GeSn2N4 in #11
functional: MACE-MPA-0 (machine-learned potential)
lowest optical phonon at the zone centre (negative if imaginary): 59.70 cm⁻¹

VW2 in #69
functional: PET-OMAD-S (machine-learned potential)
lowest optical phonon at the zone centre (negative if imaginary): 115.5 cm⁻¹

CoAgSb2 in #164
functional: LDA
lowest optical phonon at the zone centre (negative if imaginary): 94.16 cm⁻¹

Ni2GaAs in Pmc21
functional: PBEsol
lowest optical phonon at the zone centre (negative if imaginary): 94.89 cm⁻¹

Ti4InC2Sb in #187
functional: PET-MAD-S 1.6 (machine-learned potential)
lowest optical phonon at the zone centre (negative if imaginary): 69.14 cm⁻¹

BiSbSeTe2 in C2/m
functional: PET-OMat-S+D3(BJ) (machine-learned potential)
lowest optical phonon at the zone centre (negative if imaginary): 42.44 cm⁻¹

FePd (iron palladium) in #194
functional: MACE-MPA-0 (machine-learned potential)
lowest optical phonon at the zone centre (negative if imaginary): 72.95 cm⁻¹

Co3NiCu in #44
functional: PET-OMat-S (machine-learned potential)
lowest optical phonon at the zone centre (negative if imaginary): 113.6 cm⁻¹

Ni3Sn3Bi in #8
functional: MACE-MPA-0 (machine-learned potential)
lowest optical phonon at the zone centre (negative if imaginary): 77.88 cm⁻¹

PbFCl-type SrFI
functional: SevenNet-0+D3(BJ) (machine-learned potential)
lowest optical phonon at the zone centre (negative if imaginary): 54.93 cm⁻¹

half-Heusler TiNiSi
functional: PBE
lowest optical phonon at the zone centre (negative if imaginary): 293.5 cm⁻¹
birefringence (extraordinary less ordinary index): 0.000

SnGeSb2Te5 in #8
functional: PBE
lowest optical phonon at the zone centre (negative if imaginary): -62.64 cm⁻¹

ZrMoN2 in #187
functional: PET-MAD-S 1.6 (machine-learned potential)
lowest optical phonon at the zone centre (negative if imaginary): 173.4 cm⁻¹

ordered Ga0.8Al0.2P in #44
functional: PET-MAD-S 1.6 (machine-learned potential)
lowest optical phonon at the zone centre (negative if imaginary): 80.68 cm⁻¹

ordered HfSi0.5Sn0.5 in #11
functional: PET-MAD-S 1.6 (machine-learned potential)
lowest optical phonon at the zone centre (negative if imaginary): 81.31 cm⁻¹

ZrPtGe2 in Pmn21
functional: PET-MAD-S 1.6 (machine-learned potential)
lowest optical phonon at the zone centre (negative if imaginary): 48.26 cm⁻¹

YScAlN3 in C2/m
functional: PET-OMat-S (machine-learned potential)
lowest optical phonon at the zone centre (negative if imaginary): 131.7 cm⁻¹

Ta2WCN2 in #38
functional: MACE-MPA-0 (machine-learned potential)
lowest optical phonon at the zone centre (negative if imaginary): 102.9 cm⁻¹

ordered GaP0.2As0.4Sb0.4 in #160
functional: PET-OMat-S (machine-learned potential)
lowest optical phonon at the zone centre (negative if imaginary): 34.90 cm⁻¹

MnFe6 in #12
functional: MEAM (force field)
lowest optical phonon at the zone centre (negative if imaginary): 85.87 cm⁻¹

Ge2SiC3 in #8
functional: MACE-MPA-0 (machine-learned potential)
lowest optical phonon at the zone centre (negative if imaginary): 148.0 cm⁻¹

Sn2SiGe3 in #156
functional: MACE-MPA-0 (machine-learned potential)
lowest optical phonon at the zone centre (negative if imaginary): 42.86 cm⁻¹

Sn2CGe in #160
functional: PET-OMat-S (machine-learned potential)
lowest optical phonon at the zone centre (negative if imaginary): 66.80 cm⁻¹

Ta2W2Mo in #8
functional: PET-OMat-S (machine-learned potential)
lowest optical phonon at the zone centre (negative if imaginary): 115.1 cm⁻¹

ordered In0.2Ga0.8P in #44
functional: PET-OMAD-S (machine-learned potential)
lowest optical phonon at the zone centre (negative if imaginary): 60.40 cm⁻¹

ScTaGe4 in #22
functional: MACE-MPA-0 (machine-learned potential)
lowest optical phonon at the zone centre (negative if imaginary): 77.25 cm⁻¹

ScNbB2 in Pmn21
functional: MACE-MPA-0 (machine-learned potential)
lowest optical phonon at the zone centre (negative if imaginary): 165.4 cm⁻¹

Fe3Sn in #225
functional: MACE-MPA-0 (machine-learned potential)
lowest optical phonon at the zone centre (negative if imaginary): 166.4 cm⁻¹

ZrSnS4 in #10
functional: PBE+D3(BJ)
lowest optical phonon at the zone centre (negative if imaginary): 38.94 cm⁻¹

TiMoCS in #187
functional: PET-OMat-S (machine-learned potential)
lowest optical phonon at the zone centre (negative if imaginary): 89.40 cm⁻¹

HfWO4 in #65
functional: PET-OMat-S (machine-learned potential)
remark: doubtful: it relaxed to a cell whose proportions differ from the given one's by over 8%
lowest optical phonon at the zone centre (negative if imaginary): -367.0 cm⁻¹

ordered Mg0.8Zn0.2O in #139
functional: MACE-MPA-0+D3(BJ) (machine-learned potential)
lowest optical phonon at the zone centre (negative if imaginary): 126.6 cm⁻¹